ZrCo2P2 (I4/mmm) / DFT (PBEsol) (remark: without LO-TO splitting) / highest-frequency Γ mode without LO–TO splitting 486 cm^-1